Calculated properties

SbB3S6 (space group R3) | r²SCAN+rVV10 | volume 17.7 Å³ per atom
CrSn6Ge6Te13 (space group R3) | r2SCAN | volume 29.8 Å³ per atom
Cs2Ba25Ti2O28 (space group I4mm) | r²SCAN+rVV10 (remark: the magnetic order is undecided) | magnetic moment 0.02 μB per atom
TaPd3Te (space group Amm2) | PBEsol | volume 18.4 Å³ per atom